Computed values

With HSE06 ΔSCF on r2SCAN+rVV10 geometries, we obtain for a surface N atom (bonded to H and Si, and to Si of the adsorbate; donating an H bond to N; level with the adsorbate-free surface's top heavy atom) beside the adsorbed product of the step N-H* + SiMe2(NMe2)2 → N-SiMe2(NMe2)* + HNMe2 on β-Si₃N₄(0001) surface with 6.0 NH₂ and 6.0 NH groups per nm² (adsorbed at an areal density of 0.67/nm²) (remark: its lab check passed, but had no case like this; the product may have lower forms) a core-level N 1s binding energy (from the vacuum level of the adsorbate-free surface, calibrated to one measured line) of 401.16 eV and a core-level N 1s binding-energy shift (relative to the substrate's own line) of 0.72 eV.